Simulation summary

HfGeO4 (P-4m2) by PBE → calculated direct band gap 1.056 eV